DFT results

| Crystal | Symmetry | Case | Functional | Remark | Electron affinity [eV] | lab value |
|---|---|---|---|---|---|---|
| In3AsSb2 | P3m1 | (11-20) surface, 9.0 Å film | LDA | - | 4.03 | - |
| tin(II) oxide | Pnma, no. 62 | atomically thin sheet, 4 layers thick | LDA | - | 3.54 | SnO (P4/nmm): electron affinity 3.8 eV (printed film about 4 nm thick, UPS) |
| Ge1 O4 Si1 | C2221, no. 20 | (110) face, 10.0 Å thick layer | vdW-DF-cx | - | 4.20 | - |
| wurtzite cadmium monosulfide | - | (10-10) face, 7.2 Å thick layer | PBE0@PBE | - | 3.69 | CdS (P63mc): electron affinity 4.5 eV (approximate value) |
| hafnium zirconate | Pmmn, no. 59 | (010) face, 7.1 Å thick layer | PBE0@PBE | - | 1.24 | - |
| Br1 Cl1 In2 O2 | Pmm2, no. 25 | atomically thin sheet, 2 layers thick | LDA | doubtful | 5.29 | - |
| PtS2 | P-3m1 | sheet, 1 layer | r²SCAN+rVV10 | - | 4.64 | - |
| As1 Li1 Se2 | C2/m, no. 12 | (110) face, 5.4 Å thick layer | LDA | - | 4.97 | - |
| Hg2 Se1 Te1 | R3m, no. 160 | (11-20) face, 9.0 Å thick layer | PBEsol | - | 4.51 | - |
| yttrium orthotantalate | I-4m2, no. 119 | (100) face, 4.0 Å thick layer | HSE06@PBE | - | 2.21 | - |
| In2 N1 Sb1 | R3m, no. 160 | (11-20) face, 3.9 Å thick layer | PBEsol | - | 4.00 | - |
| Al2 Ga3 P5 | R3m, no. 160 | (11-20) face, 7.7 Å thick layer | PBEsol | - | 4.36 | - |
| sodium bismuth disulfide | R-3m, no. 166 | (11-20) face, 8.1 Å thick layer | PBE | - | 2.97 | - |
| Al1 Ga1 O6 W1 | P-421m, no. 113 | (100) face, 6.9 Å thick layer | PBE0@PBE | - | 4.78 | - |
| Cu3 K1 S2 | C2/m, no. 12 | (100) face, 19.8 Å thick layer | PBEsol | - | 3.14 | - |
| Pt1 S1 Se3 Sn1 | Pm, no. 6 | atomically thin sheet, 2 layers thick | PBE+D3(BJ) | doubtful | 4.48 | - |
| 3R-tungsten(IV) sulfide | - | atomically thin sheet, 3 layers thick | rev-vdW-DF2 | doubtful | 4.12 | - |
| Mo2 S6 W1 | Cm, no. 8 | atomically thin sheet, 2 layers thick | HSE06@PBE | doubtful | 3.67 | - |
| Sb2 Se1 Te2 | R3m, no. 160 | atomically thin sheet, 1L | PBE+D3 | doubtful | 4.56 | - |
| Cs1 Lu1 S2 | R-3m, no. 166 | (11-20) face, 7.9 Å thick layer | PBEsol | - | 1.90 | - |
| Ge1 N2 O1 Si1 | Cm, no. 8 | (010) face, 6.0 Å thick layer | HSE03 | - | 4.52 | - |
| scandium monophosphide | P63/mmc, no. 194 | (11-20) face, 3.7 Å thick layer | PBEsol | - | 4.39 | - |
| gallium monoselenide | - | atomically thin sheet, at an in-plane biaxial strain of -0.8% | HSE06@PBE | - | 3.08 | - |
| O4 Si1 Sn1 | C2221, no. 20 | (110) face, 10.2 Å thick layer | PBEsol | - | 5.89 | - |
| Al1 Ga1 S3 | C2/m, no. 12 | (001) face, 20.3 Å thick layer | AM05 | - | 4.72 | - |
| magnesium metavanadate | C2/m, no. 12 | (010) face, 6.9 Å thick layer | BLYP | - | 4.43 | - |
| rhombohedral YOF | R-3m | (0001) surface, 6.3 Å film | PBE | - | 1.10 | - |
| In2Ga2AlAs5 | Cm | (010) surface, 4.1 Å film | PBEsol | - | 3.74 | - |
| Co1 Sc1 Te1 | F-43m, no. 216 | (110) face, 8.4 Å thick layer | RPBE | - | 3.24 | - |
| S2 Tl1 Y1 | R-3m, no. 166 | (11-20) face, 4.0 Å thick layer | HSE06@PBE | - | 2.66 | - |
| Hf1 O3 Sn1 | R-3, no. 148 | atomically thin sheet, 1L | rev-vdW-DF2 | - | 2.13 | - |
| Hg2 Mg2 S3 Se1 | R3m, no. 160 | (11-20) face, 10.5 Å thick layer | PBE+D3(BJ) | - | 4.48 | - |